rhombohedral CoMn3V2Si2 (space group R3m), Pt_Co defect, 1 out of 4 by r2SCAN+rVV10 → DOS near E_F (about ±0.4 eV) 0.491 states/eV per atom
Nb3S4 (space group P63/m), N substituting for S (6-fold site), 1 in 16 by LDA (remark: doubtful: it includes the strain energy of another functional's geometry) → substitutional energy 0.5 eV
β′-molybdic anhydride by LDA (remark: doubtful: it includes the strain energy of another functional's geometry) → formation energy from the elements -2.2 eV/atom [lab value: MoO3 (Pnma): formation enthalpy -180 kcal/mol]
rhombohedral PbY15Ca8O32 (space group R-3m) by PBEsol → maximum site-projected spin moment 0.188 μ_B
orthorhombic FeTaSi (space group Pnma), W_Ta defect, 1 out of 8 by mBEEF (remark: doubtful: it includes the strain energy of another functional's geometry) → substitutional energy 0.8 eV
rhombohedral Zn3Mg2S3Te2 (space group R3m) by PBEsol → calculated minimum vertical band gap 0.625 eV
2H-NbS2 (space group P63/mmc), Br substituting for S, 2.78% Br by rVV10 (remark: doubtful: the cells may differ in a second way, such as a distortion that only some of them made, so their differences needn't come from the stated change) → DOS near E_F (about ±0.4 eV) 0.688 states/eV per atom
monoclinic AgPt2 (space group P2/m) by r2SCAN+SOC → DOS near E_F (about ±0.4 eV) 0.880 states/eV per atom